Q: What does r2SCAN+rVV10 give for rhombohedral ordered CdTe0.75Se0.25 in R3m, no. 160?
A: The B_0 is 45 GPa.

Q: What does DFT (r2SCAN) give for SrCu5Ga2 in Immm?
A: The unscreened free-carrier plasma energy ħω_p is 5.68 eV, the minimum unscreened plasma energy over polarizations is 4.78 eV, the lowest plasmon energy is 12.91 eV, the plasmonic FOM (−Re ε/Im ε) at 633 nm is 2.1, the fraction of incident sunlight absorbed by an opaque specimen is 25 % and the VLT (10 nm film) is 41 %.

Q: What does r2SCAN+rVV10 give for tetragonal AlCuIn4Se8 in P-42m, no. 111?
A: The m_e* (∥ ab) is 0.14 m0 and the electron effective mass along c is 0.20 m0.

Q: What does r2SCAN+U give for monoclinic MnO5PbPu in C2/c, no. 15?
A: The energy above the ground-state hull is 208 meV/atom, the density is 7.61 g cm⁻³ and the heat of formation with spin-orbit effects included is -2.245 eV/atom.

Q: What does DFT (r2SCAN) give for tetragonal In5RhZr in P4/mmm, no. 123?
A: The interband imaginary permittivity ε″ at 0.5 eV is 25, the interband imaginary permittivity ε″ at 0.75 eV is 22, the interband imaginary permittivity ε″ at 1 eV is 21, the interband imaginary permittivity ε″ at 1.25 eV is 21, the interband imaginary permittivity ε″ at 1.5 eV is 23 and the interband imaginary permittivity ε″ at 2 eV is 22.

Task: estimate the DFT (r2SCAN) result for tetragonal Ba2In3MgPd4 in P-4m2, no. 115.
Answer: real part of the dielectric constant at a wavelength of 633 nm -11 and dielectric loss factor ε″ at 633 nm wavelength 12

Q: What does DFT (r2SCAN) give for Rb2Na5O2Cl3 in I4/mmm?
A: The V/N is 22 A^3/atom.

Task: estimate the DFT (r2SCAN) result for orthorhombic Ga4Np in Imma, no. 74.
Answer: average Bader volume of Np 21.8 Å^3 and average Bader volume of Ga 18.2 Å^3

Task: estimate the r2SCAN+U result for monoclinic Ba2HfNpO6 in C2/m, no. 12.
Answer: minimum hafnium–oxygen bond distance d_min 2.09 Å, minimum neptunium–oxygen bond distance d_min 2.24 Å and minimum barium–oxygen bond distance d_min 2.73 Å

Q: What does r2SCAN+U+rVV10 give for monoclinic Cl6MnPb in C2/c, no. 15?
A: The total magnetic moment per atom is 0.4 μB/atom.

Q: What does DFT (r2SCAN) give for tetragonal Ca2PtRh4Sb3 in P-4m2, no. 115?
A: The density of states at the Fermi energy is 0.76 per eV per atom.

Q: What does DFT (r2SCAN) give for hexagonal AgIn3Pd2Y3 in P-62m, no. 189?
A: The B_0 is 89 GPa.